Calculated properties

[PET-OMat-S (machine-learned potential)] La2PuB6C3 (R-3m) (remark: not the ground state): enthalpy of formation = -0.42 eV per atom
[HSE06+D3(BJ)] Mo1 Nb1 S8 W2 (P1): density of states within about 0.4 eV of the Fermi energy = 0.204 states/eV per atom
[HSE06] Ge1 I2 (P-3m1), 2D form, 2L: ionization potential (IP) = 6.28 eV
[r2SCAN] LiTiNO (Pmmn), neutral Ti-on-Li antisite, 32-atom cell, from the pure elements (remark: doubtful: it includes the strain energy of another functional's geometry): formation energy E_f = -1.03 eV
[r2SCAN] Al4 Co1 Pt2 (R-3m), (0001) face, 20.3 Å thick film: mean NN distance = 2.521 Å, slab thickness between the outermost nuclei = 18.45 Å, closest atom–atom distance = 2.492 Å
[PBEsol] Ba1 Ni1 O5 Y2 (Immm), (1 0 0) face, 7.5 Å thick film (remark: not the ground state; doubtful: two programs disagree under PBEsol): ionization potential (IP) = 3.34 eV
[rSCAN] As4 Ga3 In2 P1 (Cm), Sn_In (next to 3 As and 1 P), on 1 of 6 sublattice sites (remark: doubtful: it includes the strain energy of another functional's geometry): substitution energy E_sub = 1.34 eV
[MACE-MPA-0 (machine-learned potential)] La4SnPTe2 (P2/m), neutral Sn-on-La antisite (next to 1 P, 2 Sn and 3 Te), 32-atom cell, from the pure elements: formation energy E_f = 2.59 eV
[HSE06] YAgCu (I4mm), (110) surface, 5.0 Å film (remark: doubtful): E_vac − EF = 3.17 eV
[PBEsol+DMFT] As4 Ca1 Co4 La1 (P4/mmm), (1 0 1) face, 11.1 Å thick film: calculated energy gap = 0.00 eV
[MACE-MPA-0 (machine-learned potential)] Ag1 Al2 Ni1 (P4/mmm): C44 = 43.01 GPa, Hill-averaged Poisson ratio = 0.348, longitudinal sound velocity vl (polycrystalline) = 4.944 km s⁻¹, aggregate shear-wave velocity VS = 2.388 km s⁻¹, Debye characteristic temperature from elastic data = 330.4 K
[r2SCAN] Co2AgSn4 (R-3m), (10-11) surface, 10.7 Å film: E_vac − EF = 4.43 eV